formula	system	functional	d_min(Ni–Al) [Å]	longest Ni–Al bond length [Å]	smallest bond length d(Ni–Ni) [Å]	largest bonded Ni–Ni distance [Å]	Ni(surface)-Hf(adsorbate) bond distance [Å]
clean (110)-oriented NiAl surface	surface Ni atom (bonded to 6 Al and 4 Ni, and to Hf of the adsorbate; 0.1 Å below the adsorbate-free surface's top heavy atom) beside intact adsorbed Hf(NMe2)4, θ = 1.08 nm⁻²	r2SCAN+rVV10	2.42	2.52	2.80	2.84	2.68